First-principles data

At the SG4 level, Zn4Pt2InAl (P-6m2) shows a density of states within about 0.2 eV of the Fermi energy of 0.242 states/eV per atom. According to PBEsol+D3(BJ), Rb2PBr5 (I4mm) has a mean atomic volume of 31.9 Å³/atom.